At the HSE06 on r2SCAN geometries level, an In atom (with a share of the trapped electrons; neighbours O at 2.13, 2.19 and 2.25 Å; nearest metal In at 2.90 Å; 4.35 Å from the defect) at interstitial H (charge -1; as a hydroxyl; nearest metals In at 2.6 Å, Zn at 2.6 Å, In at 2.7 Å, Ga at 2.8 Å and Ga at 3.0 Å) in amorphous In-Ga-Zn oxide (In:Ga:Zn = 3:2:1) (remark: such values missed their lab check, which had only other elements; a learned potential made the glass; it may ionize in a larger cell; metals trap two of the electrons, and in HSE06 such forms are almost never as stable as charge +1) shows a ¹¹⁵In C_Q of -335 MHz and a ηQ of 0.69.

At the LAK on r2SCAN geometries level, an In atom (bonded to 5 O; 3.96 Å from the defect) at an O vacancy holding two H (charge 0; as two H on metals; the missing O was bonded to 1 In, 1 Ga and 1 Zn; nearest metals Ga at 1.7 Å, Zn at 2.0 Å, In at 2.6 Å, Zn at 3.0 Å and In at 3.6 Å) in low-density amorphous structure of InGaZnO₄ at 5.24 grams per cubic centimetre (remark: such values missed their lab check, which had only other elements; a learned potential made the glass; includes a lasting rearrangement of the glass) shows a ¹¹⁵In C_Q of 246 MHz.

At the DFT-r2SCAN level, an In atom (bonded to 6 O at 2.08 to 2.35 Å) in a-In-Ga-O (cation ratio In:Ga = 3:1) (sample 5, generated by quenching, no defect introduced) (remark: such values missed their lab check, which had only other elements; a learned potential made the glass) shows a ¹¹⁵In C_Q of -171 MHz and a ηQ of 0.41.

At the DFT-r2SCAN level, an In atom (bonded to 5 O at 2.11 to 2.20 Å) in amorphous In-Zn oxide (In:Zn = 1:3) (defect-free, quenched sample 6) (remark: such values missed their lab check, which had only other elements; a learned potential made the glass) shows a ¹¹⁵In C_Q of 169 MHz and a ηQ of 0.59.

According to HSE06 on r2SCAN geometries, an In atom (bonded to 6 O at 2.12 to 2.27 Å) in amorphous In-Zn oxide (In:Zn = 1:1) (defect-free, quenched sample 6) (remark: such values missed their lab check, which had only other elements; a learned potential made the glass) has a ¹¹⁵In C_Q of 104 MHz.

At the LAK on r2SCAN geometries level, an In atom (bonded to 5 O; to 6 O without the defect; 3.84 Å from the defect) at interstitial H (charge +1; as a hydroxyl; nearest metals In at 2.4 Å, In at 2.4 Å, In at 2.5 Å, In at 2.7 Å and In at 3.5 Å) in amorphous In₂O₃ (a-In₂O₃) (remark: such values missed their lab check, which had only other elements; a learned potential made the glass; the structure isn't a minimum in HSE06) shows a ¹¹⁵In C_Q of 160 MHz.

At the HSE06 on r2SCAN geometries level, an In atom (bonded to 6 O at 2.08 to 2.32 Å) in amorphous In-Zn oxide (In:Zn = 5:1) (defect-free, quenched sample 5) (remark: such values missed their lab check, which had only other elements; a learned potential made the glass) shows a ¹¹⁵In C_Q of 209 MHz.

At the LAK on r2SCAN geometries level, an In atom (bonded to 6 O; to 5 O without the defect; 2.85 Å from the defect) at interstitial H (charge +1; as a hydroxyl; nearest metals In at 2.6 Å, In at 2.6 Å, In at 2.9 Å, In at 3.4 Å and In at 3.5 Å) in a-In-Zn-O (cation ratio In:Zn = 2:1) (remark: such values missed their lab check, which had only other elements; a learned potential made the glass) shows a ¹¹⁵In C_Q of -262 MHz.

At the LAK on r2SCAN geometries level, an In atom (bonded to 5 O and 1 H; to 6 O without the defect; 2.30 Å from the defect) at an O vacancy holding two H (charge +2; as one H on metal and a hydroxyl; the missing O was bonded to 2 In and 2 Ga; nearest metals Ga at 1.9 Å, In at 2.2 Å, In at 2.3 Å, Ga at 3.3 Å and Ga at 3.5 Å) in a-In-Ga-O (cation ratio In:Ga = 2:1) (remark: such values missed their lab check, which had only other elements; a learned potential made the glass) shows a ¹¹⁵In C_Q of 364 MHz.

At the DFT-r2SCAN level, an In atom (bonded to 5 O at 2.07 to 2.57 Å) in amorphous phase of In-Ga-Zn-O with 3:1:1 cation stoichiometry (sample 7, generated by quenching, no defect introduced) (remark: such values missed their lab check, which had only other elements; a learned potential made the glass) shows a ¹¹⁵In C_Q of 218 MHz and a ηQ of 0.69.

According to DFT-r2SCAN, an In atom (bonded to 5 O; to 6 O without the defect; 1.39 Å from the defect) at an O vacancy (charge +2; the missing O was bonded to 2 In and 1 Ga; nearest metals In at 1.4 Å, In at 2.5 Å, Zn at 2.9 Å, Ga at 3.0 Å and Zn at 3.3 Å) in amorphous phase of In-Ga-Zn-O with 5:1:3 cation stoichiometry (remark: such values missed their lab check, which had only other elements; a learned potential made the glass; includes a lasting rearrangement of the glass) has a ¹¹⁵In C_Q of 237 MHz and a ηQ of 0.64.

According to HSE06 on r2SCAN geometries, an In atom (bonded to 5 O at 2.11 to 2.26 Å) in amorphous phase of In-Ga-Zn-O with 10:1:1 cation stoichiometry (sample 5, generated by quenching, no defect introduced) (remark: such values missed their lab check, which had only other elements; a learned potential made the glass) has a ¹¹⁵In C_Q of 155 MHz.

At the DFT-r2SCAN level, an In atom (bonded to 5 O at 2.05 to 2.24 Å) in a-In-Zn-O (cation ratio In:Zn = 1:2) (sample 4, generated by quenching, no defect introduced) (remark: such values missed their lab check, which had only other elements; a learned potential made the glass) shows a ¹¹⁵In C_Q of -132 MHz and a ηQ of 0.71.

At the HSE06 on r2SCAN geometries level, an In atom (bonded to 5 O; 2.80 Å from the defect) at interstitial H (charge +1; as a hydroxyl; nearest metals Ga at 2.7 Å, Ga at 2.7 Å, In at 2.8 Å, In at 2.8 Å and In at 3.0 Å) in amorphous phase of In-Ga-Zn-O with 4:1:1 cation stoichiometry (remark: such values missed their lab check, which had only other elements; a learned potential made the glass) shows a ¹¹⁵In C_Q of 170 MHz.

According to HSE06 on r2SCAN geometries, an In atom (bonded to 5 O; 4.00 Å from the defect) at an O vacancy (charge +2; the missing O was bonded to 1 In, 1 Ga and 2 Zn; nearest metals Ga at 2.1 Å, Zn at 2.4 Å, In at 2.6 Å, Zn at 2.8 Å and In at 3.1 Å) in amorphous phase of In-Ga-Zn-O with 2:1:2 cation stoichiometry (remark: such values missed their lab check, which had only other elements; a learned potential made the glass; includes a lasting rearrangement of the glass) has a ¹¹⁵In C_Q of 197 MHz.

At the HSE06 on r2SCAN geometries level, an In atom (bonded to 6 O at 2.04 to 2.35 Å) in amorphous In-Ga-Zn oxide (In:Ga:Zn = 1:4:1) (defect-free, quenched sample 6) (remark: such values missed their lab check, which had only other elements; a learned potential made the glass; the sign means little, as η is near 1) shows a ¹¹⁵In C_Q of -175 MHz.

At the HSE06 on r2SCAN geometries level, an In atom (bonded to 5 O at 2.09 to 2.19 Å) in a-In-Ga-O (cation ratio In:Ga = 1:1) (sample 7, generated by quenching, no defect introduced) (remark: such values missed their lab check, which had only other elements; a learned potential made the glass) shows a ¹¹⁵In C_Q of 253 MHz.

According to DFT-r2SCAN, an In atom (bonded to 5 O; 2.23 Å from the defect) at an O vacancy holding two H (charge +2; as one H on metal and a hydroxyl; the missing O was bonded to 1 In and 2 Zn; nearest metals Zn at 1.9 Å, Zn at 2.0 Å, In at 2.2 Å, Zn at 2.7 Å and Zn at 3.1 Å) in amorphous phase of In-Ga-Zn-O with 5:1:6 cation stoichiometry (remark: such values missed their lab check, which had only other elements; a learned potential made the glass) has a ¹¹⁵In C_Q of -316 MHz and a ηQ of 0.60.

At the DFT-r2SCAN level, an In atom (bonded to 5 O and 1 H; to 6 O without the defect; 2.14 Å from the defect) at an O vacancy holding one H (charge +1; as H on metal; the missing O was bonded to 1 In and 2 Ga; nearest metals Ga at 1.7 Å, Ga at 2.2 Å, In at 2.3 Å, In at 3.0 Å and Zn at 3.4 Å) in amorphous In-Ga-Zn oxide (In:Ga:Zn = 2:1:1) (remark: such values missed their lab check, which had only other elements; a learned potential made the glass) shows a ¹¹⁵In C_Q of -212 MHz and a ηQ of 0.68.

At the DFT-r2SCAN level, an In atom (bonded to 4 O and 1 H; to 5 O without the defect; 1.89 Å from the defect) at an O vacancy holding two H (charge 0; as two H on metals; the missing O was bonded to 2 In and 2 Zn; nearest metals In at 2.0 Å, Zn at 2.1 Å, Zn at 2.2 Å, In at 2.9 Å and Ga at 3.1 Å) in amorphous phase of In-Ga-Zn-O with 1:1:4 cation stoichiometry (remark: such values missed their lab check, which had only other elements; a learned potential made the glass) shows a ¹¹⁵In C_Q of 175 MHz and a ηQ of 0.57.

At the DFT-r2SCAN level, an In atom (bonded to 6 O; 3.49 Å from the defect) at an O vacancy holding two H (charge 0; as two H on metals; the missing O was bonded to 1 In, 2 Ga and 1 Zn; nearest metals Ga at 2.0 Å, Ga at 2.2 Å, In at 2.3 Å, Zn at 2.8 Å and Ga at 3.4 Å) in amorphous phase of In-Ga-Zn-O with 2:3:1 cation stoichiometry (remark: such values missed their lab check, which had only other elements; a learned potential made the glass) shows a ¹¹⁵In C_Q of -254 MHz and a ηQ of 0.08.

At the HSE06 on r2SCAN geometries level, an In atom (bonded to 5 O at 2.06 to 2.30 Å) in amorphous phase of In-Ga-Zn-O with 2:1:3 cation stoichiometry (sample 4, generated by quenching, no defect introduced) (remark: such values missed their lab check, which had only other elements; a learned potential made the glass) shows a ¹¹⁵In C_Q of -277 MHz.

At the DFT-r2SCAN level, an In atom (bonded to 6 O at 2.10 to 2.62 Å) in a-In-Ga-O (cation ratio In:Ga = 1:5) (sample 5, generated by quenching, no defect introduced) (remark: such values missed their lab check, which had only other elements; a learned potential made the glass) shows a ¹¹⁵In C_Q of 224 MHz and a ηQ of 0.85.

According to HSE06 on r2SCAN geometries, an In atom (bonded to 6 O at 2.07 to 2.28 Å) in amorphous phase of In-Ga-Zn-O with 1:1:2 cation stoichiometry (sample 7, generated by quenching, no defect introduced) (remark: such values missed their lab check, which had only other elements; a learned potential made the glass) has a ¹¹⁵In C_Q of 179 MHz.